* K2BaS12O12 (space group P2/c): r2SCAN shifted to the HSE06 gap refractive index extrapolated to infinite wavelength 1.81, optical permittivity ε_opt 3.26, real part of the complex refractive index at 589 nm 1.85, long-wavelength refractive-index anisotropy 0.134, double refraction for 589 nm light 0.164, Abbe no. 24
* RbCdInP2 (space group C2/m): r2SCAN+rVV10 shifted to the HSE06 gap refractive index extrapolated to infinite wavelength 2.83, optical permittivity ε_opt 8.00, real part of the complex refractive index at 589 nm 3.19, long-wavelength refractive-index anisotropy 0.220, double refraction for 589 nm light 0.374, lowest photon energy with direct absorption coefficient α_dir ≥ 1 μm⁻¹ 1.35 eV
* CrNpMoO₆ (space group P3̄1c): r2SCAN+U shifted to the HSE06 gap refractive index extrapolated to infinite wavelength 2.70, optical permittivity ε_opt 7.31, real part of the complex refractive index at 589 nm 2.92, long-wavelength refractive-index anisotropy 0.237, double refraction for 589 nm light 0.479, lowest photon energy with direct absorption coefficient α_dir ≥ 1 μm⁻¹ 1.67 eV
* PbBAsS₄ (space group P2₁): r2SCAN shifted to the HSE06 gap with spin–orbit coupling refractive index extrapolated to infinite wavelength 2.72, optical permittivity ε_opt 7.40, real part of the complex refractive index at 589 nm 3.02, long-wavelength refractive-index anisotropy 0.391, double refraction for 589 nm light 0.599, lowest photon energy with direct absorption coefficient α_dir ≥ 1 μm⁻¹ 2.50 eV
* Sr₃(SeO₃)₂Cl₂ (space group C2): r2SCAN shifted to the HSE06 gap refractive index extrapolated to infinite wavelength 1.75, optical permittivity ε_opt 3.07, real part of the complex refractive index at 589 nm 1.77, long-wavelength refractive-index anisotropy 0.108, double refraction for 589 nm light 0.115, Abbe no. 45
* K₂Ni(CO₃)₂ (space group R3̄m): r2SCAN+U shifted to the HSE06 gap refractive index extrapolated to infinite wavelength 1.65, optical permittivity ε_opt 2.72, real part of the complex refractive index at 589 nm 1.67, long-wavelength refractive-index anisotropy 0.178, double refraction for 589 nm light 0.190, Abbe no. 56
* OsCd₂H₆ (space group Fm3̄m): r2SCAN shifted to the HSE06 gap refractive index extrapolated to infinite wavelength 2.45, optical permittivity ε_opt 6.01, real part of the complex refractive index at 589 nm 2.55, Abbe no. 20, lowest photon energy with direct absorption coefficient α_dir ≥ 1 μm⁻¹ 4.08 eV, calculated absorption onset energy minus bandgap 0.41 eV
* C₂H₅KN₃O₄PS (space group P1̄): r2SCAN+rVV10 shifted to the HSE06 gap refractive index extrapolated to infinite wavelength 1.67, optical permittivity ε_opt 2.80, real part of the complex refractive index at 589 nm 1.70, long-wavelength refractive-index anisotropy 0.221, double refraction for 589 nm light 0.237, Abbe no. 41